Compound  Symmetry  Case  Theory  Formation energy without structural relaxation [eV]
NiNb₃S₆  No. 182  neutral Nb vacancy, 2a site (0, 0, 0), Nb-rich conditions  r²SCAN  5.36